[HSE06 on r2SCAN geometries] O-substituted cubic BN (F-43m) ([O] = 5.3×10²¹ cm⁻³, 6.25% of N sites), neutral dopants in a periodic supercell, undoped r2SCAN lattice parameters, without SOC (remark: this method missed its lab check): calculated doping-induced change in the separation of the host-like conduction and valence band edges = -0.082 eV